DFT results

Formula  Space group  Case  Functional  Surface formation energy [J m⁻²]
Ba2HfSe4  I4/mmm  (100) surface, 7.7 Å film  HSE06  0.44